Calculated properties

[r²SCAN] BaSrTi2O6 [I4mm], +1.2% biaxial strain in the (001) plane: volume = 12.6 Å³ per atom